DFT results

ZrIr5P [P4/mmm, #123]
functional: DFT-r2SCAN
electric field gradient Vzz at Zr: -1.86 ×10²¹ V/m²
(Vxx − Vyy)/Vzz at the Zr site: 0.00
Zr NQCC (absolute value): 7.93 MHz
maximum zirconium nuclear quadrupole resonance (NQR) frequency: 2.38 MHz
electric field gradient Vzz at P: 1.92 ×10²¹ V/m²
(Vxx − Vyy)/Vzz at the P site: 0.00

Ni3Ir2Cu [Fddd, #70]
functional: DFT-r2SCAN
electric field gradient Vzz at Cu: 0.81 ×10²¹ V/m²
(Vxx − Vyy)/Vzz at the Cu site: 0.73
Cu NQCC (absolute value): 4.33 MHz
maximum copper nuclear quadrupole resonance (NQR) frequency: 2.35 MHz

Y4InTe3 [Cmmm]
functional: r²SCAN+rVV10
electric field gradient Vzz at In: 3.79 ×10²¹ V/m²
(Vxx − Vyy)/Vzz at the In site: 0.17
In NQCC (absolute value): 70.7 MHz
maximum indium nuclear quadrupole resonance (NQR) frequency: 11.8 MHz

Mg2FeRuGe2 [Ibam, #72]
functional: DFT-r2SCAN
electric field gradient Vzz at Mg: -1.48 ×10²¹ V/m²
(Vxx − Vyy)/Vzz at the Mg site: 0.27
Mg NQCC (absolute value): 7.10 MHz
maximum magnesium nuclear quadrupole resonance (NQR) frequency: 2.10 MHz
electric field gradient Vzz at Fe: 2.71 ×10²¹ V/m²
(Vxx − Vyy)/Vzz at the Fe site: 0.40

CsK2SbS4 [I-42m, #121]
functional: r²SCAN+rVV10
electric field gradient Vzz at Cs: -6.94 ×10²¹ V/m²
(Vxx − Vyy)/Vzz at the Cs site: 0.00
Cs NQCC (absolute value): 0.575 MHz
maximum cesium nuclear quadrupole resonance (NQR) frequency: 0.123 MHz
electric field gradient Vzz at K: 3.43 ×10²¹ V/m²
(Vxx − Vyy)/Vzz at the K site: 0.00

Hf3CP2 [P-3m1, #164]
functional: DFT-r2SCAN
electric field gradient Vzz at C: -0.07 ×10²¹ V/m²
(Vxx − Vyy)/Vzz at the C site: 0.00
electric field gradient Vzz at P: 0.15 ×10²¹ V/m²
(Vxx − Vyy)/Vzz at the P site: 0.00

A-type Lu2O3 [P-3m1]
functional: DFT-r2SCAN
electric field gradient Vzz at Lu: 19.2 ×10²¹ V/m²
(Vxx − Vyy)/Vzz at the Lu site: 0.00
Lu NQCC (absolute value): 1624 MHz
maximum lutetium nuclear quadrupole resonance (NQR) frequency: 348 MHz

LiAlGeS4 [I-4, #82]
functional: DFT-r2SCAN
electric field gradient Vzz at S: 14.4 ×10²¹ V/m²
(Vxx − Vyy)/Vzz at the S site: 0.64
S NQCC (absolute value): 24.1 MHz
maximum sulfur nuclear quadrupole resonance (NQR) frequency: 12.9 MHz

KHf2(PO4)3 [R-3c]
functional: DFT-r2SCAN
electric field gradient Vzz at K: -2.91 ×10²¹ V/m²
(Vxx − Vyy)/Vzz at the K site: 0.00
K NQCC (absolute value): 4.25 MHz
maximum potassium nuclear quadrupole resonance (NQR) frequency: 2.12 MHz
electric field gradient Vzz at Hf: -4.31 ×10²¹ V/m²
(Vxx − Vyy)/Vzz at the Hf site: 0.00

BaSrZrSnO6 [F-43m, #216]
functional: DFT-r2SCAN
electric field gradient Vzz at Ba: 0.00 ×10²¹ V/m²
electric field gradient Vzz at Sr: 0.00 ×10²¹ V/m²
electric field gradient Vzz at Zr: 0.00 ×10²¹ V/m²
electric field gradient Vzz at Sn: 0.00 ×10²¹ V/m²
electric field gradient Vzz at O: 4.12 ×10²¹ V/m²
(Vxx − Vyy)/Vzz at the O site: 0.35

BaRhCuSb2 [P4/nmm]
functional: DFT-r2SCAN
electric field gradient Vzz at Cu: 0.19 ×10²¹ V/m²
(Vxx − Vyy)/Vzz at the Cu site: 0.00
Cu NQCC (absolute value): 1.01 MHz
maximum copper nuclear quadrupole resonance (NQR) frequency: 0.506 MHz

Ba3Sb2 [P-3m1]
functional: r²SCAN+rVV10
electric field gradient Vzz at Sb: -0.54 ×10²¹ V/m²
(Vxx − Vyy)/Vzz at the Sb site: 0.00
Sb NQCC (absolute value): 7.09 MHz
maximum antimony nuclear quadrupole resonance (NQR) frequency: 2.13 MHz

Zn2Cr3O8 [P-1]
functional: r²SCAN+U
electric field gradient Vzz at Zn: 3.40 ×10²¹ V/m²
(Vxx − Vyy)/Vzz at the Zn site: 0.93
Zn NQCC (absolute value): 10.0 MHz
maximum zinc nuclear quadrupole resonance (NQR) frequency: 2.68 MHz

Nb2VTe4Se2 [P3m1, #156]
functional: r²SCAN+rVV10
electric field gradient Vzz at V: -7.62 ×10²¹ V/m²
(Vxx − Vyy)/Vzz at the V site: 0.00
V NQCC (absolute value): 9.58 MHz
maximum vanadium nuclear quadrupole resonance (NQR) frequency: 2.05 MHz

Ti3Si [Pm-3m, #221]
functional: DFT-r2SCAN
electric field gradient Vzz at Ti: -4.32 ×10²¹ V/m²
(Vxx − Vyy)/Vzz at the Ti site: 0.00
Ti NQCC (absolute value): 25.8 MHz
maximum titanium nuclear quadrupole resonance (NQR) frequency: 5.53 MHz
electric field gradient Vzz at Si: 0.00 ×10²¹ V/m²

NaAc(CO3)2 [Pmc2_1, #26]
functional: DFT-r2SCAN
electric field gradient Vzz at Na: 0.91 ×10²¹ V/m²
(Vxx − Vyy)/Vzz at the Na site: 0.94
Na NQCC (absolute value): 2.30 MHz
maximum sodium nuclear quadrupole resonance (NQR) frequency: 1.31 MHz
electric field gradient Vzz at Ac: 3.50 ×10²¹ V/m²
(Vxx − Vyy)/Vzz at the Ac site: 0.58

Ba3CaSb2O6 [P-3m1]
functional: DFT-r2SCAN
electric field gradient Vzz at Ca: -0.57 ×10²¹ V/m²
(Vxx − Vyy)/Vzz at the Ca site: 0.00
Ca NQCC (absolute value): 0.561 MHz
maximum calcium nuclear quadrupole resonance (NQR) frequency: 0.120 MHz
electric field gradient Vzz at Sb: -20.8 ×10²¹ V/m²
(Vxx − Vyy)/Vzz at the Sb site: 0.00

Ac2ONF [P3m1, #156]
functional: DFT-r2SCAN
electric field gradient Vzz at O: 1.81 ×10²¹ V/m²
(Vxx − Vyy)/Vzz at the O site: 0.00
O NQCC (absolute value): 1.12 MHz
maximum oxygen nuclear quadrupole resonance (NQR) frequency: 0.336 MHz
electric field gradient Vzz at N: 0.46 ×10²¹ V/m²
(Vxx − Vyy)/Vzz at the N site: 0.00

VAlGe [P3_212, #153]
functional: DFT-r2SCAN
electric field gradient Vzz at V: -1.95 ×10²¹ V/m²
(Vxx − Vyy)/Vzz at the V site: 0.23
V NQCC (absolute value): 2.46 MHz
maximum vanadium nuclear quadrupole resonance (NQR) frequency: 0.524 MHz
electric field gradient Vzz at Al: -2.08 ×10²¹ V/m²
(Vxx − Vyy)/Vzz at the Al site: 0.05

TaNb4Zn [P4/mmm]
functional: DFT-r2SCAN
electric field gradient Vzz at Ta: 1.94 ×10²¹ V/m²
(Vxx − Vyy)/Vzz at the Ta site: 0.00
Ta NQCC (absolute value): 149 MHz
maximum tantalum nuclear quadrupole resonance (NQR) frequency: 31.8 MHz
electric field gradient Vzz at Zn: -1.17 ×10²¹ V/m²
(Vxx − Vyy)/Vzz at the Zn site: 0.00

Sc3Ni2Si3 [Cmcm]
functional: DFT-r2SCAN
electric field gradient Vzz at Ni: 2.22 ×10²¹ V/m²
(Vxx − Vyy)/Vzz at the Ni site: 0.80
Ni NQCC (absolute value): 8.70 MHz
maximum nickel nuclear quadrupole resonance (NQR) frequency: 4.79 MHz

Na2AgAlP2 [Ibam, #72]
functional: DFT-r2SCAN
electric field gradient Vzz at Al: 0.71 ×10²¹ V/m²
(Vxx − Vyy)/Vzz at the Al site: 0.73
Al NQCC (absolute value): 2.51 MHz
maximum aluminum nuclear quadrupole resonance (NQR) frequency: 0.694 MHz
electric field gradient Vzz at P: -1.33 ×10²¹ V/m²
(Vxx − Vyy)/Vzz at the P site: 0.47

ScHfRuAl [P4mm]
functional: DFT-r2SCAN
electric field gradient Vzz at Al: 0.05 ×10²¹ V/m²
(Vxx − Vyy)/Vzz at the Al site: 0.00
Al NQCC (absolute value): 0.167 MHz
maximum aluminum nuclear quadrupole resonance (NQR) frequency: 0.050 MHz

CoFeO(BO3) warwickite [Pnma, #62]
functional: r²SCAN+U
electric field gradient Vzz at B: 2.77 ×10²¹ V/m²
(Vxx − Vyy)/Vzz at the B site: 0.27
B NQCC (absolute value): 2.72 MHz
maximum boron nuclear quadrupole resonance (NQR) frequency: 1.38 MHz

Sr2Ir3Sn5 [Ibam, #72]
functional: DFT-r2SCAN
electric field gradient Vzz at Sr: 1.99 ×10²¹ V/m²
(Vxx − Vyy)/Vzz at the Sr site: 0.02
Sr NQCC (absolute value): 14.7 MHz
maximum strontium nuclear quadrupole resonance (NQR) frequency: 2.45 MHz

SrCoNbO5 [C2/c]
functional: r²SCAN+U
electric field gradient Vzz at Sr: 10.9 ×10²¹ V/m²
(Vxx − Vyy)/Vzz at the Sr site: 0.08
Sr NQCC (absolute value): 80.3 MHz
maximum strontium nuclear quadrupole resonance (NQR) frequency: 13.4 MHz
electric field gradient Vzz at Co: -14.6 ×10²¹ V/m²
(Vxx − Vyy)/Vzz at the Co site: 0.38

C3H2AgN3O2 [P2_1/c, #14]
functional: r²SCAN+rVV10
electric field gradient Vzz at Ag: 7.60 ×10²¹ V/m²
(Vxx − Vyy)/Vzz at the Ag site: 0.68

AcBiSnO6 [P-31c]
functional: DFT-r2SCAN
electric field gradient Vzz at Bi: 9.62 ×10²¹ V/m²
(Vxx − Vyy)/Vzz at the Bi site: 0.00
Bi NQCC (absolute value): 98.2 MHz
maximum bismuth nuclear quadrupole resonance (NQR) frequency: 16.4 MHz
electric field gradient Vzz at Ac: -15.8 ×10²¹ V/m²
(Vxx − Vyy)/Vzz at the Ac site: 0.00

Sr2AgAl7 [P4mm, #99]
functional: DFT-r2SCAN
electric field gradient Vzz at Ag: -7.03 ×10²¹ V/m²
(Vxx − Vyy)/Vzz at the Ag site: 0.00

AuBr2Cl [P2_1/c, #14]
functional: r²SCAN+rVV10
electric field gradient Vzz at Cl: 31.5 ×10²¹ V/m²
(Vxx − Vyy)/Vzz at the Cl site: 0.00
Cl NQCC (absolute value): 62.2 MHz
maximum chlorine nuclear quadrupole resonance (NQR) frequency: 31.1 MHz

Ra2ZnP2 [Ibam, #72]
functional: r²SCAN+rVV10
electric field gradient Vzz at Ra: -12.5 ×10²¹ V/m²
(Vxx − Vyy)/Vzz at the Ra site: 0.79
electric field gradient Vzz at Zn: -0.25 ×10²¹ V/m²
(Vxx − Vyy)/Vzz at the Zn site: 0.74
Zn NQCC (absolute value): 0.723 MHz
maximum zinc nuclear quadrupole resonance (NQR) frequency: 0.200 MHz

CsSm2AgS4 [Cmcm, #63]
functional: r²SCAN+rVV10
electric field gradient Vzz at Cs: -3.22 ×10²¹ V/m²
(Vxx − Vyy)/Vzz at the Cs site: 0.30
Cs NQCC (absolute value): 0.267 MHz
maximum cesium nuclear quadrupole resonance (NQR) frequency: 0.057 MHz
electric field gradient Vzz at Ag: -4.53 ×10²¹ V/m²
(Vxx − Vyy)/Vzz at the Ag site: 0.21